Calculated properties

K3Sc3SnS8 (space group R-3m), at 300 K
functional: DFT-r2SCAN
phonon frequency below which 50% of the heat is carried for a grain size of 100 nm: 65 cm-1
phonon frequency below which 90% of the heat is carried for a grain size of 100 nm: 249 cm-1